r2SCAN+U predicts that Rb2NiPu3O12 (space group P-1, triclinic) has an electric field gradient (EFG) Vzz at rubidium nuclei of -0.43 ×10²¹ V/m², an EFG asymmetry (Rb) of 0.98, a magnitude of the Rb quadrupole coupling constant of 1.39 MHz, a Rb NQR frequency ν_NQR (highest line) of 0.796 MHz, an electric field gradient (EFG) Vzz at nickel nuclei of -0.85 ×10²¹ V/m² and an EFG asymmetry (Ni) of 0.68.
r²SCAN predicts that Ra2AmIrO6 (space group Fm-3m, cubic) has a partial DOS of Ra 6d states at EF per eV and Ra atom of 0.009, a partial DOS of Am 6d states at EF per eV and Am atom of 0.037, a partial DOS of Am 5f states at EF per eV and Am atom of 1.13, a partial DOS of Ir 5d states at EF per eV and Ir atom of 0.42 and a partial DOS of O 2p states at EF per eV and O atom of 0.094.
r²SCAN predicts that BaCa2Ag3 (space group P4/mmm, tetragonal) has an ε″ (interband, 3 eV) of 5.6 and an ε″ (interband, 5 eV) of 3.3.
r²SCAN gives Li2MnGeSe4 (space group Pmn21, orthorhombic) an average Bader volume of Li of 3.8 Å^3, an average Bader volume of Mn of 15.7 Å^3, an average Bader volume of Ge of 15.6 Å^3 and an average Bader volume of Se of 38.3 Å^3.
r²SCAN predicts that YbCu4Al8 (space group I4/mmm, tetragonal) has a width of the energy range where the principal components of Re ε differ in sign of 0.00 eV and an average interband ε₂ between 800 and 2500 nm of 55.
r²SCAN gives La6CoRhPt2 (space group R3, rhombohedral) a partial DOS of La 5d states at EF per eV and La atom of 0.83, a partial DOS of La 4f states at EF per eV and La atom of 0.091, a partial DOS of Co 3d states at EF per eV and Co atom of 0.42, a partial DOS of Rh 4d states at EF per eV and Rh atom of 0.18 and a partial DOS of Pt 5d states at EF per eV and Pt atom of 0.11.
r²SCAN gives ZnInSnS4 (space group Imma, orthorhombic) a width of the energy range where the principal components of Re ε differ in sign of 0.13 eV and an average interband ε₂ between 800 and 2500 nm of 0.45.
r²SCAN predicts that Ca2Ir3Sn (space group R-3m, rhombohedral) has an average Bader volume of Ca of 12.8 Å^3, an average Bader volume of Ir of 23.5 Å^3 and an average Bader volume of Sn of 18.8 Å^3.
r²SCAN predicts that Y3PtGe3 (space group C2/m) has a spectral reflectance R(λ) at 450 nm of 43 %, a spectral reflectance R(λ) at 550 nm of 43 %, a spectral reflectance R(λ) at 633 nm of 43 % and a spectral reflectance R(λ) at 650 nm of 43 %.
r²SCAN gives EuHfS3 (space group Pnma, orthorhombic) an energy above hull (E_hull) of 0.0 meV/atom, an E_coh per atom of 5.57 eV per atom, a density ρ of 6.28 g/cc and an E_form (SOC) of -2.090 eV per atom.
r²SCAN gives SrCa2SbN (space group P4/mmm, tetragonal) an E_form of -1.22 eV per atom.
r²SCAN gives Y2Pd3Zn5 (space group C2/c, monoclinic) an electric field gradient (EFG) Vzz at yttrium nuclei of 5.32 ×10²¹ V/m² and an EFG asymmetry (Y) of 0.11.
r2SCAN shifted to the HSE06 gap predicts that Fr2EuAgF6 (space group Fm-3m, cubic) has a refractive index in the long-wavelength limit of 1.67, an optical dielectric constant of 2.79, an index of refraction n for 589 nm light of 1.77, an Abbe coefficient of 5.1, a photon energy at which the direct absorption coefficient reaches 1 μm⁻¹ of 2.84 eV and a calculated absorption onset relative to the band gap of 0.00 eV.
r²SCAN gives Ba2CaPd3O6 (space group Fmmm, orthorhombic) a Ba 5p orbital occupancy per atom of 5.9, a normalized first moment of the occupied Ba 5p projected density of states about the VBM of -12.19 eV, a Pd 4d orbital occupancy per atom of 8.6, a normalized first moment of the occupied Pd 4d projected density of states about the VBM of -2.80 eV, an O 2p orbital occupancy per atom of 5.1 and a normalized first moment of the occupied O 2p projected density of states about the VBM of -3.44 eV.
r²SCAN predicts that IrPt2Al3 (space group P4/mmm) has a D(EF) with spin-orbit interaction of 0.32 per eV per atom and an atomization energy per atom with SOC of 5.54 eV per atom.
HSE predicts that Al3O3(PO4) (space group R3m, rhombohedral) has a calculated min. direct gap of 7.49 eV and a calculated electronic band gap Eg with SOC included of 7.41 eV.